Computed values

PBEsol run on FePtNi2 in Cmmm, Pd substituting for Ni, 25% Pd finished: cell parameter a = 5.171 Å, length of lattice vector b = 7.383 Å, c = 2.639 Å, average distance from the dopant site to its 12 nearest neighbors = 2.612 Å, per-atom volume change ΔV/V0 = 4.873 %
PBEsol run on NiCu in No. 129 finished: cell parameter a = 2.482 Å, c = 7.063 Å, crystal density = 9.329 g/cc, average nearest-neighbor distance = 2.454 Å, separation of the closest pair of atoms = 2.425 Å